Simulation summary

Mg2GeO4 in Imma, temperature: 300 by Boltzmann equation in the hybrid HSE06 → mean lattice thermal conductivity at 300 K by the Boltzmann equation in HSE06 18.74 W/(m K), lattice thermal conductivity in its worst direction at 300 K by the Boltzmann equation in HSE06 17.38 W/(m K), ratio of the best direction's lattice thermal conductivity to the worst's at 300 K by the Boltzmann equation in HSE06 1.21, mean width of the phonons, as a share of their frequency, at 300 K by the Boltzmann equation in HSE06 1.07 %, share of the lattice thermal conductivity that is tunnelling between modes at 300 K by the Boltzmann equation in HSE06 4.27 %
Hg(OH)F in P212121 by derived from AMSET without the carriers' screening of phonons (r2SCAN's bands fitted to HSE06's, with spin-orbit coupling), and from the phonons' Boltzmann equation (r2SCAN) → peak figure of merit with holes at 600 K for the lattice scaled from 300 K 0.099
tetragonal Cd8Te7S in No. 111 by r2SCAN+rVV10 → formation energy -0.54 eV/atom
orthorhombic Au3Al in No. 59 by r²SCAN → shear modulus 20 GPa, Young's modulus 57 GPa
Ag2HgGeS4 in Pc by r²SCAN → formation energy -0.30 eV/atom
monoclinic Bi3AsSe3 in No. 11 by perturbation theory (r2SCAN) → electronic permittivity, as AMSET was given it 20.2
orthorhombic SmPtGa in No. 62 by PBEsol with the coupling to phonons → Sommerfeld coefficient γ 5.92 mJ/(mol K²)
MnGa2 in P4/mmm, (110) surface by r²SCAN → work function 3.87 eV